Computed values

interstitial Si atom in the vicinity of the SiO2/Si3N4 interface, in a-Si3N4, 6.6 Å from interface 2, bonded to 4 N when q = +4 and to 1 H + 2 N + 1 Si when q = -2 / HSE06 (remark: one site in one model; a metastable level; includes a wider rearrangement of the stack; the defect moves or rebonds away from this site; not converged with the cell's size; its depth differs with its charge; this method missed its lab check; includes rebonding) / energy of the vertical -1 → -2 charge transition level measured from the valence band edge of amorphous Si3N4 4.44 eV / lattice relaxation energy following the vertical -1 → -2 transition 1.40 eV / energy of the vertical -2 → -1 charge transition level measured from the valence band edge of amorphous Si3N4 0.93 eV / lattice relaxation energy following the vertical -2 → -1 transition 2.10 eV / mass-weighted displacement ΔQ between charge states -1 and -2 2.3 amu^½ Å